DFT results

compound	case	functional	remark	result
gaseous ZnF(NH2)	name: amidofluorozinc	B2GP-PLYP-D3(BJ)//ωB97X-D3(BJ)	not checked against measurements	vertical ionization energy 10.02 eV; adiabatic ionization energy 9.57 eV; adiabatic electron affinity 0.24 eV; anion vertical detachment energy 1.32 eV
gaseous Co(MeCp)(CO)	name: carbonyl(methylcyclopentadienyl)cobalt	PBE0-D3(BJ)//ωB97X-D3(BJ)	-	vertical ionization energy 7.30 eV
gaseous Bi(NH2)3	name: triamidobismuth	r2SCAN-D4//ωB97X-D3(BJ)	not checked against measurements	vertical ionization energy 7.98 eV; adiabatic ionization energy 7.83 eV
gaseous SnF4(NCMe)	name: (acetonitrile)tetrafluorotin	ωB97M-V//ωB97X-D3(BJ)	not checked against measurements; probably too low, as the hole spreads too widely	vertical ionization energy 13.42 eV
gaseous RhH(CO)2	name: dicarbonylhydridorhodium	PBE0-D3(BJ)//ωB97X-D3(BJ)	not checked against measurements	vertical ionization energy 8.26 eV; adiabatic ionization energy 8.07 eV; vertical electron affinity 1.00 eV; adiabatic electron affinity 1.26 eV; anion vertical detachment energy 1.88 eV
gaseous SeF5	name: selenium pentafluoride	ωB97M-V//ωB97X-D3(BJ)	not checked against measurements	vertical ionization energy 12.28 eV; adiabatic ionization energy 10.84 eV; vertical electron affinity 4.05 eV; anion vertical detachment energy 5.99 eV
gaseous Ti(vinyl)4	name: tetravinyltitanium	ωB97M-V//ωB97X-D3(BJ)	not checked against measurements	vertical ionization energy 9.32 eV; adiabatic ionization energy (the cation is rearranged) 4.98 eV; vertical electron affinity 0.72 eV; adiabatic electron affinity 1.37 eV; anion vertical detachment energy 1.75 eV
gaseous BH2(SMe)	name: (methanethiolato)borane	PBE0-D3(BJ)//ωB97X-D3(BJ)	not checked against measurements	vertical ionization energy 10.07 eV; adiabatic ionization energy 9.59 eV
gaseous ReS	name: rhenium monosulfide	CCSD(T)//ωB97X-D3(BJ)	not checked against measurements; a ground state's spin is unsure	vertical ionization energy 7.98 eV; adiabatic ionization energy 7.94 eV
gaseous AlCl2(StBu)	name: (tert-butanethiolato)dichloroaluminium	r2SCAN-D4//ωB97X-D3(BJ)	not checked against measurements	vertical ionization energy 9.25 eV; adiabatic ionization energy 8.75 eV; adiabatic electron affinity 1.16 eV; anion vertical detachment energy 2.27 eV
gaseous InMe(tBu)	name: (tert-butyl)(methyl)indium	r2SCAN-D4//ωB97X-D3(BJ)	not checked against measurements	vertical ionization energy 6.54 eV; adiabatic ionization energy 5.72 eV; vertical electron affinity 0.88 eV; adiabatic electron affinity 1.27 eV; anion vertical detachment energy 1.44 eV
gaseous MoCl5(AsH3)	name: (arsine)pentachloromolybdenum	ωB97M-V//ωB97X-D3(BJ)	not checked against measurements; far from the other functionals	vertical ionization energy 9.08 eV; adiabatic electron affinity 4.20 eV; anion vertical detachment energy 4.38 eV